CH2 adsorbed on bare C54-TiSi2(001), coverage 0.64 per nm², intact / r²SCAN+rVV10 (remark: the thin slab distorts; the surface is metastable, as it has a lower form) / sum of the net atomic Bader charges over the adsorbate: -1.46 e / ΔΦ: -0.16 eV / unsigned net spin moment of the adsorbate by Hirshfeld population analysis: 0.00 Bohr magnetons
substitutional Al on an Ga site near the amorphous HfO₂/amorphous InGa₃Zn₂O₈ interface, 1.1 Å deep in a-InGa₃Zn₂O₈, measured from interface 1 / TASK (remark: one site in one model; shallow levels aren't counted) / stable charge state q for any EF in the a-InGa₃Zn₂O₈ gap: 0.00 e
gas-phase Se(NCO)⁺ production via e⁻ + Se(NCO)₂ → Se(NCO)⁺ + NCO + 2e⁻ / ωB97M-V//ωB97X-D3(BJ) (remark: not checked against measurements) / minimum energy thermochemically required for the reaction at 0 K: 11.49 eV
aqueous [SbF6]⁻, octahedral, singlet / ωB97M-V/SMD//B3LYP-D4 with 12 explicit outer waters / net IAO charge on the outer-sphere waters: -0.12 e
gas-phase ion-pair formation e⁻ + Rh(allyl)(CO)3 → Rh(CO)3⁻ + allyl⁺ + e⁻ / r²SCAN-D4//ωB97X-D3(BJ) (remark: not checked against measurements) / minimum energy thermochemically required for the reaction at 0 K: 7.98 eV
an isolated pair of neutral Zr and La atoms, lowest electronic state found, relative to the separate atoms / scalar-relativistic Hartree-Fock (remark: not checked against measurements) / potential energy of interaction with the atoms 0.35 Å apart: 8578.8 eV / potential energy of interaction with the atoms 0.4 Å apart: 5897.1 eV / potential energy of interaction with the atoms 0.45 Å apart: 4239.9 eV / potential energy of interaction with the atoms 0.5 Å apart: 3146.4 eV / potential energy of interaction with the atoms 0.6 Å apart: 1804.7 eV / potential energy of interaction with the atoms 0.7 Å apart: 1051.4 eV
CH₃CNCH₂* -> CH₃CNCH* + H* on δ-Ni₂Si(100) with Ni termination, in the b < a < c setting / harmonic transition-state theory on optB88-vdW//rev-vdW-DF2 (remark: the same calculation in rev-vdW-DF2 missed its lab check on barriers) / base-10 logarithm of the forward reaction rate constant in s⁻¹ at 200 °C: 5.3 / base-10 logarithm of the forward reaction rate constant in s⁻¹ at 300 °C: 6.7 / base-10 logarithm of the forward reaction rate constant in s⁻¹ at 400 °C: 7.7 / base-10 logarithm of the per-site reverse rate constant in s⁻¹ at 300 °C and unit coverages: 9.2
gaseous SnMeBr3⁺, doublet, cation of: tribromo(methyl)tin / ωB97X-D3(BJ) / largest angle subtended at Sn by Br and C: 125 °
single Sb-for-Ir substitution 0.6 Å under the terminating Si plane of IrSi(011), shortest axis b, longest axis c, antimony relaxes out of the lattice site / RPBE on rescaled rev-vdW-DF2 geometries (remark: the same calculation in rev-vdW-DF2 missed its lab check on pure metals; metastable, as the impurity lies lower away from the site) / reaction energy of Sb-for-Ir substitution by SbH₃ gas, with 3/2 H₂(g) and solid Ir as by-products: -0.48 eV
a free-standing (001) film of 12 cation layers cut from polar orthorhombic (Pca21) Hf0.5Zr0.5O2, polar axis c, Hf and Zr in alternate planes, with 1 × (OH⁻ added on the positive face and H⁺ added on the negative face) per 26 Å² cell / r²SCAN+rVV10 (remark: not checked against measurements) / average bond length of 2-fold coordinated O at the negative polar surface: 2.01 angstrom / mean QTAIM charge of O coordinated by 2 cations at the negative-polarization surface: -1.24 e / average bond length of 3-fold coordinated O at the negative polar surface: 2.17 angstrom / mean QTAIM charge of O coordinated by 3 cations at the negative-polarization surface: -1.35 e / mean bond distance to the cations for 2-coordinate OH on the negatively polarised face: 2.18 angstrom / average Bader charge of OH coordinated to 2 cations on the negatively polarized surface: -0.68 e
interstitial H near the interface of Si3N4 on Si(001), 2.1 Å into the Si from interface 1, bonded to 1 Si at charge +1, bonded to 1 Si at charge -1 / HSE06 hybrid DFT (remark: one site in one model; shallow levels aren't counted; its depth differs with its charge) / most stable defect charge state with the Fermi energy at the top of the silicon valence band: 1 e / stable charge state at the Si CBM: 0.00 e
slab model of the antipolar orthorhombic Pbca HfO₂ (100) surface (free-standing, 4 cation layers), hkl relative to a 10.0 Å × 5.2 Å × 5.0 Å cell, unpassivated / r²SCAN on r²SCAN+rVV10 geometries (remark: not checked against measurements; it may have no barrier to the lower form; only metastable) / E_surf (mean of both faces): 2.1 J/m2 / energy with respect to the bulk monoclinic (P21/c) phase: 908.7 meV per cation / absolute vacuum-level difference between the two surfaces: 0.00 eV
amorphous TiO₂ surface bearing 4.1 OH groups per nm², reaction MoF6 → MoF5* + F*, cell footprint 1.46 nm², gas pressure set to 10 Pa / transition-state theory on optB88-vdW//r²SCAN+rVV10 (remark: r2SCAN+rVV10 missed its lab check on sticking probabilities; a lower path may exist; one patch of a glass that a learned potential made) / log10 of the rate constant from the adsorbed state in s⁻¹ at 250 °C: 10.3
the aqueous cleavage of the Si-O bond of Si(OSiH3)F2-OSiH3 (a cluster model of SiO2) by F⁻, 3 further explicit waters, etchant at 1 mol/L, associative path / PBE0-D3(BJ)/SMD//B3LYP-D4 (remark: this method missed its lab check) / Gibbs free energy of the reactant complex relative to the separated reactants at 25 °C: 26.1 kJ mol⁻¹ / free energy of intermediate 1 (adduct) at 25 °C with respect to the separated reactants: -0.2 kJ mol⁻¹ / ΔG of TS2 vs. separated reactants (Si–O formation, 25 °C): 25.8 kJ mol⁻¹ / free energy of intermediate 2 (an adduct) with respect to the isolated reactants at 25 °C: 20.3 kJ mol⁻¹ / relative free energy of TS3 (3 H transfers, 25 °C, isolated reactants = 0): 52.9 kJ mol⁻¹ / relative free energy ΔG of the adduct INT3 at 25 °C with the separated reactants as reference: 41.7 kJ mol⁻¹
aqueous [Cu(CH₅N)(H₂O)₅]²⁺ ion, octahedral, doublet, ligand bound by 1 amine N; ligand, in any protonation state: methylamine / ωB97M-V/SMD//B3LYP-D4 with no outer waters / Cu–N(amino) WBI: 0.31 / smallest Cu–O(water) Wiberg bond index (WBI): 0.07 / maximum Cu–OH₂ Wiberg bond index: 0.17
gas-phase EI fragmentation pathway PH₂Cl + e⁻ → PH₂ + Cl⁺ + 2e⁻ / B2GP-PLYP-D3(BJ)//ωB97X-D3(BJ) (remark: not checked against measurements) / minimum energy thermochemically required for the reaction at 0 K: 16.10 eV
HfI₄ on an isolated monolayer of MoS₂, undissociated, 0.72 molecules/nm² / r²SCAN+rVV10 / E_def(surface): 0.00 eV / adsorbate deformation energy: 0.00 eV / adsorbate-surface interaction energy relative to the deformed fragments: -0.56 eV / nonlocal correlation contribution to the adsorption energy (dispersion): -0.46 eV / ΔZPE_ads: 0.01 eV / highest-frequency harmonic mode of the adsorbate: 218 1/cm
gas-phase bond fission of MoH₂F₄ yielding MoHF₄ + H / CCSD(T)//ωB97X-D3(BJ) (remark: not checked against measurements) / bond dissociation energy (BDE) at 0 K: 1.59 eV
V_O in a-InGaZnO₄ (cooling rate 3 K/ps), independent structural model 8 with 168 atoms / HSE06 (relaxed in HSE06) (remark: a learned potential made the glass; not checked against measurements; corrected for the glass's own relaxation) / percolation threshold energy for long-range hopping above the most stable site, charge state +2: 1.77 eV
O vacancy in the near-interface region of a SiO₂/Si₃N₄ heterostructure, 5.2 Å from interface 2 in a-SiO₂, coordinated by 2 Si / HSE06 hybrid DFT (remark: one site in one model; one charge is only metastable; this method missed its lab check) / thermodynamic transition level ε(+1/0) relative to the valence band maximum of amorphous Si₃N₄: -0.25 eV / trap depth below the conduction band of amorphous Si₃N₄, +1/0 transition: 4.69 eV / thermodynamic transition level ε(+1/0) relative to the valence band maximum of amorphous SiO₂: 2.11 eV / trap depth below the conduction band of amorphous SiO₂, +1/0 transition: 5.36 eV
monolayer WSe₂ with an adsorbed Sn_6 cluster, unreacted with the surface / DFT (PBEsol) (remark: the same calculation in r2SCAN+rVV10 missed its lab check; the flat form isn't level) / energy of the heaped or upright form less the flat-lying form: -1.14 eV
Ti₅Si₃ (P6₃/mcm, #193), C atom occupying a Si lattice site / RPBE (remark: not checked against measurements) / formation energy relative to the most stable C site in the extreme Ti-rich limit, where a native defect has zero formation energy: 1.08 eV / formation energy relative to the most stable C site in the extreme Si-rich limit, where a native defect has zero formation energy: 3.46 eV / defect formation energy relative to the lowest-energy C site, with chemical potentials halfway between their extremes: 2.27 eV
gas-phase dissociative attachment (e + Rh(SiH₃)(CO)₃ → SiH₃⁻ + Rh(CO)₃) / PBE0-D3(BJ)//ωB97X-D3(BJ) (remark: not checked against measurements) / minimum energy thermochemically required for the reaction at 0 K: 1.47 eV
hydroxylated monoclinic ZrO2(-111), with 4.5 bridging OH per nm², reaction Ru(chd)(CO)3 → Ru(chd)(CO)2* + CO (Ru(chd)(CO)3 = tricarbonyl(1,3-cyclohexadiene)ruthenium), 1.33 nm² cell, gas at 10 Pa / transition-state theory on optB88-vdW//r²SCAN+rVV10 (remark: r2SCAN+rVV10 missed its lab check on sticking probabilities) / Arrhenius activation energy of the reaction from the adsorbed state at 250 °C: 1.24 eV / log10 of the rate constant from the adsorbed state in s⁻¹ at 250 °C: 0.8 / base-10 logarithm of the reverse rate coefficient in s⁻¹ at 250 °C: 8.0 / log10 of the reaction probability per impingement at T = 250 °C: -10.0
amorphous multicomponent oxide with In, Ga and Zn cations in a mole ratio of 3:1:2, O atom (bonded to 3 In and 1 Ga; 3.26 Å from the defect) at an O vacancy (charge +2; the missing O was bonded to 1 In, 1 Ga and 2 Zn; nearest metals Zn at 2.3 Å, In at 2.7 Å, Zn at 2.7 Å, Ga at 2.9 Å and Ga at 3.3 Å) / LAK on r²SCAN geometries (remark: such values missed their lab check; a learned potential made the glass) / C_Q(¹⁷O): 3.25 MHz
amorphous multicomponent oxide with In, Ga and Zn cations in a mole ratio of 2:3:1, Zn atom (neighbours O at 1.96, 2.00, 2.04 and 2.06 Å; nearest metal In at 2.77 Å; 1.62 Å from the defect) at an O vacancy (charge +1; the missing O was bonded to 2 In, 1 Ga and 1 Zn; nearest metals Zn at 1.6 Å, In at 1.9 Å, In at 2.4 Å, Ga at 2.6 Å and Ga at 3.7 Å) / LAK on r²SCAN geometries (remark: not checked against measurements; a learned potential made the glass; it may ionize in a larger cell; the isotropic part lacks core polarization; this form is never the stable one in HSE06) / isotropic ⁶⁷Zn hyperfine coupling constant: 45.8 MHz / principal value of A(⁶⁷Zn) with the smallest magnitude: 40.7 MHz / intermediate-magnitude ⁶⁷Zn A-tensor principal component: 43.1 MHz / largest-magnitude principal value of the ⁶⁷Zn hyperfine tensor: 53.6 MHz
SiBrCl₃/NbSi₂(101̄2) (Si-terminated) / detailed balance with unit sticking on r²SCAN+rVV10//rev-vdW-DF2 (remark: the same calculation in rev-vdW-DF2 missed its lab check on binding energies) / lg(k_des/s⁻¹) at T = 200 °C: 12.5 / lg(k_des/s⁻¹) at T = 300 °C: 13.1 / lg(k_des/s⁻¹) at T = 400 °C: 13.5
decomposition of surface-bound Al(CH₃)Cl₂ to surface-bound AlCl₂ and CH₃ on aluminum-terminated RuAl(100) / optB88-vdW//rev-vdW-DF2 (remark: the same calculation in rev-vdW-DF2 missed its lab check) / activation energy from the adsorbed reactant: 0.99 eV / energy of the activated complex relative to the reactant in the gas phase: -1.26 eV
zinc-blende BP (F-43m), Ga on B's site, neutral, 1e20 defects/cm³ / PBEsol (partly with r²SCAN force constants) + T-matrix and Boltzmann transport (remark: the same calculation in r2SCAN missed its lab check) / mean defect-induced phonon scattering rate at 1.5 THz: 0.19 ns⁻¹ / mean defect-induced phonon scattering rate at 2 THz: 0.71 ns⁻¹ / mean defect-induced phonon scattering rate at 3 THz: 7.2 ns⁻¹ / mean defect-induced phonon scattering rate at 4 THz: 140 ns⁻¹ / mean defect-induced phonon scattering rate at 6 THz: 79 ns⁻¹ / mean defect-induced phonon scattering rate at 8 THz: 96 ns⁻¹
pristine Mo(110), surface Mo atom (bonded to 10 Mo, and to 3 C and Pt of the adsorbate; 0.2 Å above the adsorbate-free surface's top heavy atom) beside the adsorbed product of the step Pt(MeCp)Me3 → Pt(MeCp)Me2* + Me*, adsorbate coverage of 0.89 per nm² / r²SCAN+rVV10 (remark: the product may have lower forms) / length of the shortest molybdenum–molybdenum bond: 2.74 angstrom / longest Mo–Mo bond length: 3.20 angstrom / shortest Mo–C bond length to the adsorbate: 2.21 angstrom / length of the longest molybdenum–carbon bond to the adsorbed species: 2.39 angstrom / Mo–Pt(ads) bond length: 2.74 angstrom
splitting of the silicon model compound Si(SiH₃)₂(OH)-SiH₃ at the Si-Si bond by the F⁻ anion in water, 1 M etchant, 6 more waters treated explicitly, associative channel / PBE0-D3(BJ)/SMD//B3LYP-D4 (remark: this method missed its lab check; in ωB97M-V/SMD it lies below a neighboring minimum, so is no barrier from that side) / Gibbs energy ΔG of transition state 3 (hydrogen transfer step) with respect to infinitely separated reactants at 25 °C: 52.5 kJ mol⁻¹
gaseous CrOCl4⁺, doublet, rearranged, cation of: tetrachlorooxochromium / ωB97X-D3(BJ) / R_Cr–O: 1.501 angstrom / shortest chromium–chlorine distance: 2.060 angstrom